Calculated properties

Crystal  Symmetry  Case  Method  Remark  Result
interstitial oxygen in low-density amorphous InGaZnO4 (5.53 g/cm³)  -  avg. over sites  HSE06 + transition-state theory with r²SCAN prefactors  a learned potential made the glass; not checked against measurements; it may sooner change its charge at most sites; a lower hop is often missed  log10 of the per-second rate at which the O–O bond moves to another pair of O by its lowest-barrier path, charge state 0, at 100 °C -7.5; log10 of the per-second rate at which the O–O bond moves to another pair of O by its lowest-barrier path, charge state 0, at 250 °C -1.6; log10 of the per-second rate at which the O–O bond moves to another pair of O by its lowest-barrier path, charge state 0, at 400 °C 1.7
polar orthorhombic (Pca21) HfO2 with Ca on 6.25% of the cation sites and compensating vacancies on 3.12% of the O sites  -  (001) film at +2% biaxial strain, one quasi-random Hf30Ca2O62 cell, uniform polarization reversal with the polar and spacer layers swapping roles  PBEsol  the same calculation in r2SCAN+rVV10 missed its lab check; real films switch at far lower fields  theoretical intrinsic coercivity from the steepest slope of the polarization-reversal path, forward 17.5 MV/cm; intrinsic coercive field from the maximum slope of the switching path, backward 17.8 MV/cm
clean (-111) face of HfO2 in the monoclinic phase  -  C atom (in C6H18N3Zr; bonded to 3 H and N; one of 6 alike) of the adsorbed product of the step Zr(NMe2)4 → Zr(NMe2)3* + NMe2*, coverage 0.76 × 10¹⁴ cm⁻²  r²SCAN+rVV10  the product may have lower forms  distance from C to its nearest bonded H neighbour 1.09 angstrom; d_max(C–H) 1.10 angstrom; d_C-N 1.47 angstrom; vertical distance above the highest heavy atom of the adsorbate-free surface 1.9 angstrom
HfZrO4  Pc  S on O's site, polar orthorhombic phase, Hf and Zr in alternate (001) planes, charge -1, spin 1/2, on the O site with 1 Hf and 2 Zr at a mean 2.11 Å, about C1 symmetry, nucleus: Zr with 7 O at 2.09 to 2.22 Å, 3.19 Å from the atom with the most spin  HSE06  -  N↑ − N↓ in the atom's Voronoi cell 0.172 electrons; N_s↑ − N_s↓ in the atom's PAW sphere 0.013 electrons; d-projected spin magnetization within the atom's PAW sphere 0.125 electrons; f-projected spin magnetization within the atom's PAW sphere 0.001 electrons